We ran HSE06 on a pair made of a Sc-for-Hf substitution and an interstitial H atom (Sc_Hf–Hᵢ) in monoclinic HfO₂ (P2₁/c, No. 14) (in its lowest form at each charge) (remark: not checked against measurements) and found that its Ω_rel at q = 0 is 0.1 Å^3, its strain derivative of the formation energy in charge state 0 under tensile biaxial strain in the (001) plane is -43 meV/% and its ∂E_form/∂ε for [100] uniaxial loading with free lateral relaxation, tensile strain positive, charge 0 is -19 meV/%.